First-principles data

bond scission of adsorbed HCHO that gives CH2* and O* on molybdenum (321) / r²SCAN+rVV10//rev-vdW-DF2 (remark: the same calculation in rev-vdW-DF2 missed its lab check) / activation barrier from the adsorbed reactant 0.25 eV / energy of the transition state relative to the gas-phase reactant -2.59 eV
the reaction CH2C(C)C(CH2)CH2* → CH2C(C)C(CH)CH2* + H* on Ru(10-15) / RPBE//rev-vdW-DF2 / activation barrier from the adsorbed reactant 1.20 eV
H-elimination step cyclo[CH2CH2CH2CH2CH2CH2CHCH]* → cyclo[CH2CH2CH2CHCH2CH2CHCH]* + H* on an Rh(111) slab / optB88-vdW//rev-vdW-DF2 (remark: the same calculation in rev-vdW-DF2 missed its lab check) / activation barrier from the adsorbed reactant 0.95 eV / energy of the transition state relative to the gas-phase reactant -0.77 eV
the reaction CH2N* → CH2* + N* on Si/Ti-terminated C54-TiSi2(131) (axes a < b < c) / optB88-vdW//rev-vdW-DF2 (remark: the same calculation in rev-vdW-DF2 missed its lab check) / activation barrier from the adsorbed reactant 1.38 eV
reaction Ir(C2H4)2(Cp)* → Ir(C2H4)2* + (Cp)* on Ir(211) / optB88-vdW//rev-vdW-DF2 (remark: the same calculation in rev-vdW-DF2 missed its lab check; it probably has a faster way to split; DFT didn't follow the whole path) / activation barrier from the adsorbed reactant 0.56 eV / energy of the transition state relative to the gas-phase reactant -2.95 eV